Computed values

At the rev-vdW-DF2 level, SiF2 adsorbed on Si-terminated IrSi(011) (axes b < a < c) shows a nearest-neighbour Si_ads–Ir_surf distance of 2.32 Å and an intra-adsorbate F–Si bond length of 1.61 Å. At the rev-vdW-DF2 level, SiCl2 adsorbed on the bare (111) facet of Ir (molecularly adsorbed at 0.98 per nm²) (remark: at best metastable, as a reacted form is lower in r2SCAN+rVV10) shows a shortest interfacial Si-Ir bond, adsorbate Si to substrate Ir of 2.32 Å.